Simulation summary

LaAl2Si2 (I4/mmm)
functional: MN15-L
DOS near E_F (about ±0.4 eV): 0.468 states/eV per atom